DFT results

As2 In6 N1 P2 Sb1 in Cm, #8 by AM05 (remark: doubtful: it includes the strain energy of another functional's geometry) → energy relative to the composition-weighted average of In6NP3As2 and In6NSb3As2 in their Cm forms 15.96 meV atom⁻¹